{"compound": "MgHg3Se3Te", "space_group": "P3m1", "method": "PET-OMAD-S+D3(BJ) (machine-learned potential)", "atomic volume [Å³ per atom]": 28.5}
{"compound": "C3H5NTe2", "space_group": "P-1", "system": "at 1 GPa", "method": "HSE06+D3", "maximum first-shell C–neighbour separation r_max [angstrom]": 1.306, "ΔV/V0 [%]": -10.80}
{"compound": "C6H18B3Cl6N3Ge3", "space_group": "R3c", "method": "TM", "calculated energy gap [eV]": 4.84}
{"compound": "Mg6S4SeTe", "space_group": "Cm", "method": "r2SCAN meta-GGA", "remark": "doubtful", "orientationally averaged effective hole mass (harmonic average) [mₑ]": 0.576}